Relaxed structures from a DFT study of an ordered monolayer of the alcohol C4H10O (R-OH → RO* + H*, R = butyl, H* on a surface anion) on bare monoclinic ZrO2(001)

They can include metastable forms, forms that only their symmetry keeps from distorting, and reference structures, such as a clean host or a free molecule. Many lattices were held, and may come from another functional. Learned potentials proposed many of the starting structures, and made any amorphous part.

A slab (4 C, 10 H, 17 O and 8 Zr atoms), relaxed in rev-vdW-DF2 with the first 6 atoms held:
39
Lattice="5.1277 0 0 0 5.2321 0 0 0 36" pbc="T T F"
O 4.068 3.734 1
O 1.314 1.067 1.239
Zr 2.827 5.001 1.897
Zr 0.121 2.426 2.085
O 1.55 3.726 2.686
O 3.697 1.302 2.989
O 3.976 3.99 3.588
O 0.914 1.592 4.016
Zr 2.529 2.813 4.497
Zr 4.814 0.203 4.843
O 1.279 4.193 5.323
O 3.235 1.278 5.769
O 3.673 3.842 6.181
O 0.46 0.948 6.772
Zr 2.135 4.984 7.132
Zr 4.416 2.414 7.557
O 0.913 3.581 7.988
O 2.822 1.31 8.448
O 3.269 3.98 8.778
O 5.117 1.766 9.584
Zr 1.768 2.79 9.887
Zr 3.869 0.2 10.118
O 0.589 4.469 10.697
O 2.416 1.218 11.031
H 1.247 5.19 10.953
O 3.085 3.81 11.314
H 5.06 1.998 12.522
C 2.757 3.801 12.707
H 1.986 3.029 12.875
H 2.316 4.783 12.972
H 3.684 1.374 13.443
H 4.751 4.25 13.416
C 4.521 2.093 13.485
C 3.953 3.51 13.605
H 0.819 0.768 14.497
C 0.321 1.739 14.649
H 3.614 3.674 14.647
H 1.107 2.5 14.788
H 4.881 1.681 15.593

A slab (4 C, 10 H, 17 O and 8 Zr atoms), relaxed in rev-vdW-DF2 with the first 6 atoms held:
39
Lattice="5.1277 0 0 0 5.2321 0 0 0 36" pbc="T T F"
O 4.068 3.734 1
O 1.314 1.067 1.239
Zr 2.827 5.001 1.897
Zr 0.121 2.426 2.085
O 1.55 3.726 2.686
O 3.697 1.302 2.989
O 3.973 3.993 3.589
O 0.912 1.595 4.015
Zr 2.523 2.82 4.499
Zr 4.807 0.21 4.842
O 1.272 4.197 5.327
O 3.232 1.285 5.767
O 3.669 3.85 6.182
O 0.46 0.963 6.77
Zr 2.129 4.994 7.133
Zr 4.418 2.427 7.557
O 0.902 3.599 8
O 2.83 1.32 8.448
O 3.255 3.993 8.771
O 0.005 1.764 9.592
Zr 1.782 2.789 9.898
Zr 3.884 0.197 10.114
O 0.601 4.468 10.703
O 2.443 1.232 11.026
H 1.263 5.158 11.01
O 3.119 3.811 11.327
H 4.627 3.066 12.526
C 3.569 3.386 12.618
H 2.975 2.504 12.912
H 1.54 0.071 13.121
H 4.023 0.14 13.366
C 3.451 4.475 13.679
C 2.012 4.865 14.015
H 1.44 3.949 14.254
H 3.955 4.098 14.591
H 2.484 1.541 14.965
C 1.918 0.618 15.179
H 0.874 0.908 15.379
H 2.33 0.185 16.105

A slab (4 C, 10 H, 17 O and 8 Zr atoms), relaxed in rev-vdW-DF2 with the first 6 atoms held:
39
Lattice="5.1277 0 0 0 5.2321 0 0 0 36" pbc="T T F"
O 4.068 3.734 1
O 1.314 1.067 1.239
Zr 2.827 5.001 1.897
Zr 0.121 2.426 2.085
O 1.55 3.726 2.686
O 3.697 1.302 2.989
O 3.974 3.991 3.588
O 0.916 1.59 4.012
Zr 2.525 2.817 4.498
Zr 4.81 0.207 4.841
O 1.27 4.19 5.33
O 3.236 1.282 5.766
O 3.669 3.848 6.181
O 0.468 0.966 6.763
Zr 2.13 4.989 7.134
Zr 4.42 2.423 7.556
O 0.897 3.606 8.012
O 2.833 1.315 8.446
O 3.258 3.982 8.77
O 0.011 1.748 9.574
Zr 1.775 2.779 9.9
Zr 3.883 0.19 10.107
O 0.595 4.454 10.739
O 2.425 1.196 11.025
H 1.261 5.161 11.008
O 3.127 3.776 11.282
H 5.046 2.485 12.357
C 3.33 3.722 12.694
H 3.787 4.679 13.02
H 3.675 1.628 13.093
C 4.244 2.571 13.113
H 2.349 3.654 13.205
H 1.378 1.371 14.097
C 4.883 2.773 14.485
H 0.363 3.696 14.468
C 0.632 1.585 14.881
H 0.022 0.677 15.013
H 4.1 2.934 15.25
H 1.171 1.766 15.824

A slab (8 C, 20 H, 50 O and 24 Zr atoms), relaxed in rev-vdW-DF2 with the first 18 atoms held:
102
Lattice="-10.2553 5.2321 0 -5.1277 -5.2321 0 0 0 36" pbc="T T F"
O -11.315 -1.499 1
O -6.187 -1.498 1
O -11.315 3.734 1
O -14.069 1.067 1.239
O -8.942 1.067 1.239
O -3.814 1.067 1.239
Zr -12.556 -0.231 1.897
Zr -7.429 -0.231 1.897
Zr -2.301 -0.231 1.897
Zr -5.007 -2.806 2.085
Zr -10.134 2.426 2.085
Zr -5.007 2.426 2.085
O -8.705 -1.506 2.686
O -3.577 -1.506 2.686
O -8.705 3.726 2.686
O -6.558 -3.93 2.989
O -11.686 1.302 2.989
O -6.558 1.302 2.989
O -11.414 -1.244 3.604
O -6.282 -1.24 3.586
O -11.411 3.98 3.603
O -4.197 -3.657 4
O -9.328 1.576 3.99
O -4.207 1.591 3.998
Zr -7.744 -2.403 4.488
Zr -2.608 -2.414 4.513
Zr -7.735 2.808 4.507
Zr -5.434 -5.028 4.838
Zr -10.568 0.216 4.839
Zr -5.448 0.222 4.833
O -9.004 -1.053 5.345
O -3.856 -1.025 5.317
O -9.008 4.145 5.37
O -7.003 -3.932 5.754
O -12.133 1.284 5.775
O -7.014 1.288 5.756
O -11.721 -1.379 6.226
O -6.603 -1.359 6.165
O -1.473 -1.37 6.229
O -4.63 -4.24 6.708
O -9.738 1.02 6.718
O -4.647 0.995 6.745
Zr -3.019 -0.238 7.146
Zr -13.264 -0.255 7.155
Zr -8.127 -0.246 7.157
Zr -5.876 -2.82 7.468
Zr -10.944 2.401 7.574
Zr -5.828 2.427 7.588
O -4.265 -1.627 7.945
O -9.336 -1.633 8.05
O -9.459 3.744 8.125
O -7.408 -3.918 8.411
O -7.341 1.246 8.43
O -12.551 1.288 8.441
O -6.955 -1.302 8.801
O -12.158 -1.276 8.854
O -1.928 -1.29 8.883
O -5.034 -3.602 9.424
O -10.145 1.624 9.433
O -5.046 1.708 9.607
Zr -3.435 -2.464 9.811
Zr -8.411 -2.512 9.911
Zr -8.602 2.916 10.019
Zr -1.053 0.136 10.078
Zr -11.494 0.246 10.135
Zr -6.38 0.222 10.118
O -9.679 -0.827 10.722
O -4.427 -0.824 10.748
O -10.029 4.1 10.883
H -9.028 -0.121 10.992
H -3.772 -0.089 10.986
O -2.543 1.057 11.017
O -7.769 1.296 11.021
O -12.593 1.688 11.042
O -7.142 -1.437 11.316
O -12.494 -1.135 11.406
H -5.194 -3.173 12.444
H -5.59 2.373 12.647
C -7.246 -1.204 12.732
C -12.786 -0.885 12.792
H -13.859 -0.643 12.868
H -8.276 -0.873 12.963
H -6.574 -0.36 12.988
H -12.218 0.012 13.109
H -7.524 -3.261 13.315
H -7.924 2.296 13.416
C -5.407 -2.825 13.474
C -6.873 -2.411 13.579
H -4.762 -1.939 13.625
C -5.826 2.778 13.649
C -7.304 3.168 13.688
H -10.334 -1.543 13.755
H -5.605 -4.843 14.285
H -14.223 1.075 14.435
C -5.039 -3.915 14.478
H -7.098 -2.142 14.629
H -4.409 1.435 14.645
H -6.102 0.886 14.705
C -5.452 1.776 14.741
H -7.584 3.455 14.72
H -5.271 -3.593 15.506
H -5.57 2.223 15.741

A slab (8 C, 20 H, 50 O and 24 Zr atoms), relaxed in rev-vdW-DF2 with the first 18 atoms held:
102
Lattice="-10.2553 5.2321 0 -5.1277 -5.2321 0 0 0 36" pbc="T T F"
O -11.315 -1.499 1
O -6.187 -1.498 1
O -11.315 3.734 1
O -14.069 1.067 1.239
O -8.942 1.067 1.239
O -3.814 1.067 1.239
Zr -12.556 -0.231 1.897
Zr -7.429 -0.231 1.897
Zr -2.301 -0.231 1.897
Zr -5.007 -2.806 2.085
Zr -10.134 2.426 2.085
Zr -5.007 2.426 2.085
O -8.705 -1.506 2.686
O -3.577 -1.506 2.686
O -8.705 3.726 2.686
O -6.558 -3.93 2.989
O -11.686 1.302 2.989
O -6.558 1.302 2.989
O -6.288 -1.252 3.618
O -11.411 -1.25 3.587
O -11.413 3.995 3.589
O -4.199 -3.659 3.994
O -9.325 1.581 3.977
O -4.192 1.564 3.993
Zr -7.743 -2.418 4.517
Zr -2.606 -2.417 4.499
Zr -7.739 2.82 4.493
Zr -5.449 -5.014 4.845
Zr -10.558 0.214 4.819
Zr -5.43 0.209 4.845
O -8.996 -1.057 5.331
O -9.008 4.181 5.35
O -3.891 -1.096 5.376
O -6.993 1.289 5.741
O -7.021 -3.952 5.793
O -12.131 1.287 5.766
O -11.736 -1.376 6.179
O -1.468 -1.367 6.164
O -6.617 -1.389 6.267
O -4.625 -4.178 6.735
O -9.734 1.02 6.657
O -4.625 0.987 6.722
Zr -3.004 -0.266 7.146
Zr -13.241 -0.224 7.129
Zr -8.162 -0.251 7.177
Zr -10.92 2.425 7.529
Zr -5.896 2.38 7.509
Zr -5.882 -2.834 7.599
O -9.447 -1.586 8.01
O -9.42 3.755 8.05
O -4.313 -1.573 8.127
O -12.512 1.285 8.447
O -7.44 1.302 8.359
O -7.436 -3.966 8.471
O -1.851 -1.316 8.736
O -12.114 -1.271 8.821
O -7.058 -1.262 8.987
O -10.08 1.626 9.339
O -5.085 1.572 9.472
O -5.009 -3.67 9.554
Zr -3.308 -2.595 9.698
Zr -8.592 -2.459 9.883
Zr -8.711 3.102 9.993
Zr -11.153 0.063 10.1
Zr -1.363 0.192 10.207
Zr -6.572 0.438 10.191
O -9.567 -0.947 10.771
O -10.259 4.095 10.886
O -3.117 -0.963 10.968
O -7.84 1.621 11.049
O -7.495 -3.547 11.131
O -12.121 1.768 11.088
O -12.63 -0.833 11.308
H -11.504 2.508 11.325
H -3.937 -0.61 11.421
O -5.666 -0.496 11.726
H -5.382 -2.994 12.511
H -5.789 2.71 12.489
C -12.94 -0.636 12.7
H -13.342 0.383 12.82
H -7.103 -1.222 13.029
C -6.017 -1.014 13.016
H -8.605 3.88 12.98
H -10.921 -0.119 13.267
C -5.259 -2.291 13.355
H -4.179 -2.075 13.459
C -6.02 2.973 13.535
C -11.709 -0.837 13.572
H -5.816 -0.234 13.775
H -6.804 2.265 13.86
H -9.111 -1.714 14.065
H -5.223 -4.988 14.183
H -4.349 1.797 14.314
C -9.894 -2.418 14.391
H -6.881 -3.123 14.501
C -5.801 -2.936 14.632
H -11.983 -0.568 14.61
C -5.101 -4.245 14.989
H -4.019 -4.092 15.142
H -10.102 -2.217 15.455
H -5.709 -2.223 15.472
H -5.511 -4.681 15.913

A slab (8 C, 20 H, 50 O and 24 Zr atoms), relaxed in rev-vdW-DF2 with the first 18 atoms held:
102
Lattice="-10.2553 5.2321 0 -5.1277 -5.2321 0 0 0 36" pbc="T T F"
O -11.315 -1.499 1
O -6.187 -1.498 1
O -11.315 3.734 1
O -14.069 1.067 1.239
O -8.942 1.067 1.239
O -3.814 1.067 1.239
Zr -12.556 -0.231 1.897
Zr -7.429 -0.231 1.897
Zr -2.301 -0.231 1.897
Zr -5.007 -2.806 2.085
Zr -10.134 2.426 2.085
Zr -5.007 2.426 2.085
O -8.705 -1.506 2.686
O -3.577 -1.506 2.686
O -8.705 3.726 2.686
O -6.558 -3.93 2.989
O -11.686 1.302 2.989
O -6.558 1.302 2.989
O -11.413 -1.244 3.602
O -6.282 -1.238 3.587
O -11.41 3.98 3.601
O -4.199 -3.655 4.002
O -9.328 1.576 3.991
O -4.21 1.594 4.001
Zr -7.743 -2.403 4.49
Zr -2.607 -2.414 4.512
Zr -7.732 2.808 4.506
Zr -5.435 -5.029 4.839
Zr -10.566 0.214 4.839
Zr -5.448 0.222 4.836
O -8.999 -1.05 5.343
O -3.853 -1.02 5.313
O -9.004 4.149 5.363
O -7.004 -3.932 5.757
O -12.134 1.283 5.776
O -7.015 1.289 5.763
O -11.718 -1.382 6.221
O -6.602 -1.36 6.167
O -1.473 -1.373 6.225
O -4.636 -4.248 6.711
O -9.742 1.011 6.721
O -4.651 0.988 6.752
Zr -3.018 -0.241 7.146
Zr -13.262 -0.258 7.151
Zr -8.126 -0.246 7.161
Zr -5.878 -2.823 7.47
Zr -10.948 2.396 7.572
Zr -5.833 2.425 7.591
O -4.256 -1.642 7.931
O -9.332 -1.643 8.041
O -9.449 3.724 8.107
O -7.412 -3.92 8.418
O -12.556 1.285 8.443
O -7.354 1.253 8.443
O -12.158 -1.27 8.843
O -6.951 -1.292 8.804
O -1.922 -1.29 8.881
O -5.041 -3.598 9.426
O -10.155 1.62 9.436
O -5.054 1.708 9.613
Zr -3.428 -2.475 9.8
Zr -8.41 -2.511 9.905
Zr -8.603 2.91 10.005
Zr -1.061 0.141 10.084
Zr -11.496 0.242 10.14
Zr -6.385 0.23 10.133
O -9.673 -0.828 10.707
O -4.406 -0.828 10.718
O -10.019 4.112 10.864
H -9.026 -0.128 11.001
H -3.765 -0.092 10.983
O -2.538 1.079 11.036
O -7.773 1.305 11.04
O -12.604 1.673 11.05
O -7.148 -1.437 11.319
O -12.478 -1.163 11.388
C -7.315 -1.423 12.745
C -12.74 -1.157 12.794
H -8.274 -0.926 12.991
H -13.417 -0.312 13.023
H -6.072 0.325 12.994
H -7.373 -2.471 13.094
H -8.136 3.136 13.057
H -5.221 -1.217 13.242
H -10.756 -1.847 13.26
C -6.17 -0.69 13.435
H -10.95 -0.086 13.35
C -11.446 -1.048 13.59
C -6.398 -0.532 14.939
C -11.678 -1.14 15.098
H -7.331 0.034 15.109
H -5.063 1.173 15.188
H -6.99 3.106 15.338
H -6.553 -1.528 15.393
H -12.426 -0.386 15.402
H -4.297 -0.399 15.511
H -9.629 -1.685 15.622
C -5.23 0.175 15.627
H -9.964 0.059 15.708
C -10.392 -0.939 15.899
H -5.414 0.309 16.704
H -10.569 -1.027 16.982
